First-principles data

| crystal | symmetry | functional | bulk elastic modulus [GPa] |
|---|---|---|---|
| NbFe4Rh | F-43m | r²SCAN | 188 |
| SrCa2IrO6 | P21/c | r²SCAN | 108 |
| tantalum oxide phosphate (TaO(PO4)) | Pnma | r²SCAN | 162 |
| Er2RuIn | P4/mmm | r²SCAN | 87 |
| HfZr3Pd2 | P4mm | r²SCAN | 133 |
| TiRhIn | P4/mmm | r²SCAN | 140 |
| La2Mg2Al15 | R-3m | r²SCAN | 76 |
| Y5SiS5 | C2/m | r²SCAN | 74 |